Q: What does r2SCAN meta-GGA give for monoclinic Al16 Cu1 Rh1 Ru6 (C2/m)?
A: The mean nearest-neighbour (NN) distance of copper for a coordination number of 14 is 2.789 Å and the mean nearest-neighbour (NN) distance of rhodium for a coordination number of 14 is 2.798 Å.